Computed values

copper metavanadate in P21/c, No. 14 by r2SCAN+U → formation energy -2.0 eV per atom